Q: What does r²SCAN+rVV10 with HSE06 band edges give for P63/mmc Tl(10-10) on P63mc GaN(11-20) (remark: this method failed a lab check: a barrier's change between two metals on one substrate)?
A: The barrier height ΦBn is 1.12 eV and the barrier height ΦBp is 2.08 eV.

Task: estimate the r²SCAN result for hexagonal Ni₃In (No. 194).
Answer: ρ_calc 9.52 g/cm³, formation energy ΔEcp relative to the most competing phases 51 meV atom⁻¹ and Fermi-level density of states 0.65 per eV per atom

Task: estimate the r²SCAN+rVV10 result for BiO₂(11-1) [C2/c] covered by HfO₂(11-1) [P2₁/c].
Answer: separation work 0.986 J/m2, shortest distance across the interface 2.09 angstrom and interface dipole 0.703 eV

Q: What does r²SCAN with HSE06 band edges give for the AlBa/HfO₂ interface (remark: a learned potential made the glass; doubtful)?
A: The barrier height ΦBp is 4.63 eV.

Task: estimate the r²SCAN+rVV10 result for K₃Sb(0001) [P6₃/mmc] covered by VH₂(111) [Fm-3m] (remark: this method failed a lab check: work of separation).
Answer: separation work 0.434 J/m2

Q: What does HSE06+SOC give for In0.3125Ga0.6875As/In0.3125Al0.6875As on In0.25Al0.75As(110)?
A: The conduction band step from the first layer to the second layer is 0.711 eV, the valence band step from the second layer to the first layer is 0.351 eV, the computed Eg(first layer) is 0.815 eV and the computed Eg(second layer) is 1.88 eV.

Q: What does r²SCAN+rVV10 with HSE06 band edges give for a ZrB₂(10-11) [P6/mmm]/MgO(100) [Fm-3m] Schottky contact, fit 2 (remark: this method failed a lab check: a barrier's change between two metals on one substrate)?
A: The barrier height ΦBn is 2.98 eV and the barrier height ΦBp is 3.71 eV.

Task: estimate the r²SCAN result for tetragonal ZnGa₆GeP₈ (No. 111).
Answer: total magnetic moment per atom 0.00 Bohr magnetons per atom

Q: What does r²SCAN+rVV10 give for the Ru(0001)–AlF₃(11−20) interface?
A: The interfacial spacing d is 2.16 angstrom.

Q: What does r²SCAN+rVV10 with HSE06 band edges give for TaON(100) [P2₁/c]/ScAlN₂(010) [Pmc2₁] [wurtzite (10-10)]?
A: The valence band step from the substrate to the film is -2.27 eV and the conduction band step from the substrate to the film is -3.41 eV.

Task: estimate the TASK result for Zn3SiO4(O2) (C2221).
Answer: computed offset of the lowest direct gap above the band gap from the TASK meta-GGA 0.03 eV

Task: estimate the r²SCAN with hybrid band edges result for the Ta₂O₅/GaN interface (remark: a learned potential made the glass).
Answer: valence band step from the insulator to the semiconductor 1.17 eV

Task: estimate the HSE06+SOC result for the ZnO–CdₓZn₁₋ₓO (x = 0.25) heterointerface, pseudomorphic on Cd₀.₂₅Zn₀.₇₅O(10−10).
Answer: conduction band step from the first layer to the second layer -0.385 eV, computed Eg(first layer) 2.32 eV and computed Eg(second layer) 1.90 eV

Q: What does r²SCAN+rVV10 give for Ca₂GeO₄(010) [Pnma] covered by CdF₂(110) [Fm-3m]?
A: The separation work is 1.49 J/m2, the shortest distance across the interface is 2.18 angstrom and the interface dipole is -0.0736 eV.

Task: estimate the r²SCAN+rVV10 with HSE06 band edges result for a Ta₃S₂(010) [Aem2]/AlN(11-20) [P6₃mc] Schottky contact (remark: this method failed a lab check: a barrier's change between two metals on one substrate).
Answer: barrier height ΦBn 3.92 eV and barrier height ΦBp 1.73 eV

Q: What does HSE06+SOC give for the Ge₁₋ₓSnₓ (x = 0.125)–Si heterointerface, pseudomorphic on Ge(110)?
A: The conduction band step from the first layer to the second layer is -0.255 eV, the valence band step from the second layer to the first layer is 0.835 eV, the computed Eg(first layer) is 0.266 eV and the computed Eg(second layer) is 0.845 eV.

Q: What does HSE06+SOC give for the ZnₓCd₁₋ₓSe (x = 0.4375)–Zn₀.₃₇₅Mg₀.₆₂₅Se₀.₈₇₅Te₀.₁₂₅ heterointerface, pseudomorphic on InP(001)?
A: The conduction band step from the first layer to the second layer is 0.752 eV, the valence band step from the second layer to the first layer is 0.138 eV, the computed Eg(first layer) is 1.68 eV and the computed Eg(second layer) is 2.57 eV.

Task: estimate the r²SCAN+rVV10 result for SiGe(110) [F-43m] covered by CeO₂(110) [Fm-3m].
Answer: separation work 2.25 J/m2, shortest distance across the interface 1.65 angstrom and interface dipole -1.54 eV

Q: What does PBEsol give for the hexagonal Y₃NiRh₂Al₃ (11-20) surface (No. 189) (spin-unpolarized)?
A: The specific surface energy is 1.54 J/m2.

Task: estimate the r²SCAN result for hexagonal TiTa₂GeC₂ (No. 194).
Answer: K0 227 GPa

Q: What does LDA give for the orthorhombic TmNi₂RuBe₂ (021) surface (No. 65) (spin-unpolarized)?
A: The specific surface energy is 2.66 J/m2.

Task: estimate the r²SCAN+rVV10 with HSE06 band edges result for In₂O₃(100) [Ia-3]/Ca₂V₂O₇(101) [P-1].
Answer: valence band step from the substrate to the film 0.287 eV and conduction band step from the substrate to the film -1.62 eV

Task: estimate the r²SCAN with hybrid band edges result for the LaPO₄/GaN interface (remark: a learned potential made the glass).
Answer: valence band step from the insulator to the semiconductor 1.06 eV

Task: estimate the r²SCAN+rVV10 result for WO₃(001) [P4/nmm] covered by Al(100) [Fm-3m].
Answer: shortest distance across the interface 1.77 angstrom and interface dipole -1.52 eV

Task: estimate the r²SCAN+rVV10 result for TiO₂(110) [P4₂/mnm] covered by RuO₂(100) [P4₂/mnm], fit 4 (remark: this method failed a lab check: work of separation).
Answer: separation work 0.375 J/m2

Q: What does r²SCAN give for Si(110) with a Gd₃Si₅ overlayer?
A: The specific interfacial energy is 0.973 J/m2.

Q: What does r²SCAN give for Cd3Hf on amorphous HfO2 (remark: a learned potential made the glass)?
A: The work function of the separated electrode is 3.66 eV and the unrelaxed work of separation is 1.55 J/m2.

Q: What does r²SCAN+rVV10 with HSE06 band edges give for C2/c LiTa3O8(110) on Pnma YFeO3(100)?
A: The valence band step from the substrate to the film is -1.35 eV and the conduction band step from the substrate to the film is -0.0780 eV.

Q: What does r²SCAN give for HfTi3Fe4Sb4 (P-43m) (partner: sapphire(0001))?
A: The work of adhesion on sapphire(0001) (r2SCAN) is 2.28 J/m2.

Task: estimate the r²SCAN result for the cubic LuRu₂Ga (210) surface (No. 225).
Answer: specific surface energy 1.63 J/m2

Q: What does HSE06+SOC give for the In₀.₂₅Ga₀.₇₅As₀.₃₁₂₅Sb₀.₆₈₇₅–In₀.₁₂₅Al₀.₇₅Ga₀.₁₂₅As₀.₁₈₇₅Sb₀.₈₁₂₅ heterointerface, pseudomorphic on InAs(001)?
A: The conduction band step from the first layer to the second layer is 0.816 eV, the valence band step from the second layer to the first layer is 0.276 eV, the computed Eg(first layer) is 0.336 eV and the computed Eg(second layer) is 1.43 eV.

Task: estimate the r²SCAN+rVV10 result for the Nb(110)–corundum-type Al₂O₃(01−12) interface.
Answer: interfacial spacing d 2.05 angstrom